DFT results

compound; case; functional; remark; log10 θ_mol,eq (fractional, non-reactive) at 250 °C
SiOCH, modeled as methylated amorphous SiO2 with 2.8 Si-CH3 and 1.4 OH per nm²; triethylaluminium adsorbed, 1.45 nm² cell, gas at 10 Pa; transition-state theory on HSE06-D3(BJ)//r2SCAN+rVV10; "not checked against measurements; one patch of a glass that a learned potential made; the slab may have a lower form"; -4.7